Computed values

Calculations on AgAl (#10) with DFT (PBEsol) yield a density of states within about 0.2 eV of the Fermi level of 0.339 states/eV per atom, a Drude plasma energy (mean over directions) of 7.183 eV and a resistivity times mean free path, ρλ (mean over directions) of 9.708 10⁻¹⁶ Ω m².
With PBEsol+DMFT, we obtain for ordered TiSi0.5Ge0.5 (#38) a calculated band gap of 0.00 eV.